## orthorhombic Pb₂SbNbO₆ (space group Amm2, #38)
MACE-MPA-0 (machine-learned potential) results
heat of formation: -1.8 eV per atom